Computed values

[r²SCAN+rVV10] NiZr2Te4 (Cm, #8): nearest-neighbour Ni–Te distance = 2.43 Å, nearest-neighbour Zr–Te distance = 2.84 Å